DFT results

compound & space group & case & experiment & theory & remark & result \\
\hline
MgPtTe & F$\bar{4}$3m & (331) face & - & r²SCAN & - & surface energy 0.71 J/m² \\
YMgZr3N5 & C2/m & - & - & PBEsol & - & bulk modulus 212 GPa \\
Ta$_{35}$WN$_{18}$ & Cm & - & - & PBEsol & - & net magnetic moment 0.00 μB per atom \\
Li2TeO4 & R-3c & - & Li2TeO4 (tetragonal, distorted inverse spinel, P4122): density = 4.48 g/cm³ (measured density) & r²SCAN & - & density 4.45 g/cm³; energy above competing phases 138 meV/atom; cohesive energy 3.94 eV/atom \\
HgIr$_{2}$Se$_{4}$ & Fd$\bar{3}$m & - & - & r2SCANh & - & calculated least direct gap 1.35 eV; calculated band gap with spin-orbit coupling 1.22 eV; density 9.76 g/cm³; energy above competing phases -9 meV/atom \\
Si$_{39}$C$_{41}$ & P$\bar{4}$2m & (001) face & - & r²SCAN & - & surface energy 3.73 J/m² \\
Y3Cu4Si4 & Pmmn & - & - & r²SCAN & - & formation energy -0.62 eV per atom \\
Y$_{2}$Sc$_{2}$SnSiO & C2/m & - & - & r²SCAN & - & density 4.90 g/cm³; energy above competing phases 11 meV/atom; cohesive energy 5.42 eV/atom; states at Fermi level 0.44 per eV per atom \\
NbNi$_{4}$IrCuTe$_{2}$ & C2/m & - & - & r²SCAN & - & density 9.84 g/cm³; energy above competing phases 22 meV/atom; cohesive energy 4.78 eV/atom; states at Fermi level 0.44 per eV per atom \\
ZnAlCrS$_{4}$ & Imma & - & - & r²SCAN & - & bulk modulus 95 GPa \\
Rb$_{2}$PdGeO$_{4}$ & P$\bar{1}$ & (001) face & - & r²SCAN & may be polar & surface energy 1.11 J/m² \\
LiBaPt & P4/nmm & (001) face & - & r2SCAN+rVV10 & - & work function 2.35 eV \\
Sr$_{6}$Ti$_{4}$IrNbV$_{12}$O$_{48}$ & P1 & - & - & r²SCAN & - & formation energy -2.86 eV per atom \\
CsLa$_{2}$CuSe$_{4}$ & Cmcm & - & - & HSE06 & - & calculated band gap 1.88 eV \\
Sr$_{4}$IrO$_{6}$ & R$\bar{3}$c & - & - & a learned potential, on slabs that it relaxed and DFT didn't & - & mean surface energy of the equilibrium shape, from slabs that a learned potential relaxed and DFT didn't 1.16 J/m²; share of the equilibrium shape on its main form of face, from slabs that a learned potential relaxed and DFT didn't 50 %; flatness of the equilibrium shape, from slabs that a learned potential relaxed and DFT didn't 1; elongation of the equilibrium shape, from slabs that a learned potential relaxed and DFT didn't 1.46; sphericity of the equilibrium shape, from slabs that a learned potential relaxed and DFT didn't 0.93 \\
NdTbGaAlO$_{6}$ & P2$_{1}$ & - & - & HSE06 & without LO-TO splitting & highest zone-center phonon frequency 726 cm⁻¹ \\
LiGaSi$_{2}$O$_{6}$ clinopyroxene & C2/c & - & - & HSE06 & - & calculated band gap 6.48 eV \\
Lu$_{7}$NiPt$_{16}$Cu$_{8}$ & I4/mmm & - & - & r²SCAN & - & net magnetic moment 0.00 μB per atom \\
NbNi6Be & Pm-3m & - & - & r²SCAN & the magnetic order is undecided & net magnetic moment 0.07 μB per atom \\
CdGeN$_{2}$ & I$\bar{4}$2d & - & - & r2SCAN+rVV10 & - & volume 12.9 Å³ per atom \\
Ba$_{7}$LaMnNb$_{15}$O$_{48}$ & P1 & - & - & r²SCAN & - & calculated band gap 2.58 eV \\
Zr7AgGa2 & P4/mmm & - & - & PBEsol & - & volume 19.6 Å³ per atom \\
NaLa3GeS3 & I4132 & - & - & HSE06 & - & calculated band gap 0.21 eV \\
PbSc$_{4}$Hf$_{2}$O$_{12}$ & P1 & neutral vacant O site & - & r²SCAN & - & change of the net moment by a vacancy 0.00 μB \\